DFT results

* HfS4Ti (space group #12), freestanding sheet, 3-layer slab: rVV10 (remark: doubtful: the cells may differ in a second way, such as a distortion that only some of them made, so their differences needn't come from the stated change) E_vac − E_CBM 5.85 eV
* B2Fe2OsZr (space group #65): HSE density of electronic states g(E) within roughly 0.4 eV on either side of the Fermi level 0.266 states/eV per atom, spin polarization P close to the Fermi level 17.69 %, largest local spin magnetic moment μ_spin 2.523 μB
* As4Ga4InP (space group #160), (11-20) surface plane, 8.1 Å thick film: r²SCAN VBM depth below vacuum 5.28 eV
* NiRhF6 (space group R-3), Mg substituting for Ni, 1 in 4: r²SCAN+rVV10 calculated max. energy gap near E_F 1.786 eV, calculated highest occupied to lowest unoccupied eigenvalue gap 0.212 eV
* Cs2O2Pb (space group #2): HISS+SOC calculated direct band gap 2.985 eV
* GeNi2SiTi2 (space group #26): MACE-MPA-0 (machine-learned potential) modulus of rigidity (Hill average) 79.03 GPa, polycrystalline Young's modulus (Hill) 203.5 GPa, polycrystalline Poisson's ratio ν (Hill average) 0.288, isotropic aggregate V_P 6.463 km/s, v_t (polycrystal) 3.529 km/s, Debye temperature from elastic constants 489.9 K
* Al8Cr (space group #139), (001) surface plane, 5.9 Å thick film: HSE calculated energy gap 0.00 eV
* RbFeO6I (space group P312), (11-20) surface, 7.5 Å film: r²SCAN largest local spin magnetic moment μ_spin 4.005 μB